- MgTaIr₂ (P4/mmm, tetragonal), neutral magnesium-on-iridium antisite defect, periodic cell with 32 atoms: r²SCAN mean outward relaxation of the nearest neighbours around the defect 0.040 Å, max. displacement of host atoms 0.099 Å
- Cd₂HgSeTe₂ (P3m1, trigonal), neutral vacant mercury site (site 1 of 2), periodic cell with 36 atoms: r²SCAN mean outward relaxation of the nearest neighbours around the defect -0.281 Å, max. displacement of host atoms 0.286 Å
- CsRbAuP (P2₁/m, monoclinic), neutral vacant rubidium site, periodic cell with 32 atoms: r²SCAN mean outward relaxation of the nearest neighbours around the defect -0.045 Å, max. displacement of host atoms 0.673 Å
- Rh₂Pd₇ (P3̄1m, trigonal), neutral palladium-on-rhodium antisite defect, periodic cell with 27 atoms: r²SCAN mean outward relaxation of the nearest neighbours around the defect 0.014 Å, max. displacement of host atoms 0.046 Å